Calculated properties

r2SCAN predicts that SrCaAg2 [P4/mmm] has a formation energy of -0.24 eV per atom. r2SCAN predicts that Sc3HfZr4 [Pmn21] has a formation energy of 0.01 eV per atom. r2SCAN predicts that CuZnP2O7 [P-1] has a formation energy of -2.00 eV per atom. r2SCAN predicts that Ca2Au4SnGe3 [P-4m2] has a formation energy of -0.46 eV per atom. r2SCAN+rVV10 predicts that Ba2InGa2As4 [C2/m] has a formation energy of -0.76 eV per atom. r2SCAN gives PdBiAs [P213] a formation energy of -0.24 eV per atom. r2SCAN+rVV10 predicts that C12H14N4O4 [Fdd2] has a formation energy of -0.28 eV per atom. r2SCAN+U predicts that CaV(BO3)2 [P-1] has a formation energy of -2.82 eV per atom.